Computed values

When Nb5Rh (space group P63/mmc) is calculated with DFT-PBE, the mass per unit volume is 8.69 g/cm3, the signed distance to the hull of all other phases (positive above) is 176 meV atom⁻¹, the E_coh is 6.80 eV per atom and the N(EF) is 1.07 per eV per atom.
When Nb1 O6 Sc1 Sn2 (space group Pc) is calculated with r²SCAN+rVV10, the mass per unit volume is 5.69 g/cm3, the signed distance to the hull of all other phases (positive above) is 114 meV atom⁻¹ and the E_coh is 6.02 eV per atom.
When B2 Ba1 Hf1 O6 (space group R-3) is calculated with DFT-r2SCAN, the mass per unit volume is 5.53 g/cm3, the signed distance to the hull of all other phases (positive above) is -38 meV atom⁻¹ and the E_coh is 6.99 eV per atom.
We ran r²SCAN+U on Rb3Fe5O9 (space group P-3m1) and found that its mass per unit volume is 5.06 g/cm3 and its signed distance to the hull of all other phases (positive above) is 83 meV atom⁻¹.
Measurements on K2NaMoF6 (Fm-3m) find a density of 3.2 g/cm³ (elpasolite, powder). When K2NaMoF6 (space group Fm-3m) is calculated with DFT-r2SCAN, the mass per unit volume is 3.39 g/cm3 and the E_coh is 4.30 eV per atom.
When ScMnCoRh (space group F-43m) is calculated with DFT-r2SCAN, the mass per unit volume is 7.54 g/cm3, the E_coh is 4.82 eV per atom and the N(EF) is 0.60 per eV per atom.
When Co1 Mn1 O6 Sr1 Th1 (space group P-1) is calculated with DFT-r2SCAN, the mass per unit volume is 7.55 g/cm3, the signed distance to the hull of all other phases (positive above) is 48 meV atom⁻¹ and the E_coh is 6.04 eV per atom.
Experimentally, Na2S (Fm-3m) has a density of 1.856 g/cm³ (cubic, 287 K) and a cohesive energy of 207.4 kcal/mol (antifluorite). We ran DFT-PBE on antifluorite Na2S (space group Fm-3m) and found that its mass per unit volume is 1.83 g/cm3, its signed distance to the hull of all other phases (positive above) is -522 meV atom⁻¹ and its E_coh is 2.82 eV per atom.
We ran r²SCAN+rVV10 on BaSr2TiS5 (space group I4/mcm) and found that its mass per unit volume is 3.83 g/cm3, its signed distance to the hull of all other phases (positive above) is 20 meV atom⁻¹ and its E_coh is 5.12 eV per atom.
We ran DFT-r2SCAN on B1 Li3 O3 (space group R3m) and found that its mass per unit volume is 2.16 g/cm3 and its E_coh is 5.17 eV per atom.
We ran DFT-r2SCAN on As2 Cu1 Mn2 Na1 (space group Amm2) and found that its mass per unit volume is 5.06 g/cm3, its signed distance to the hull of all other phases (positive above) is 31 meV atom⁻¹ and its E_coh is 3.32 eV per atom.
We ran r²SCAN+rVV10 on Gd1 H1 O2 (space group Pca21) and found that its mass per unit volume is 7.11 g/cm3, its signed distance to the hull of all other phases (positive above) is 13 meV atom⁻¹ and its E_coh is 5.90 eV per atom.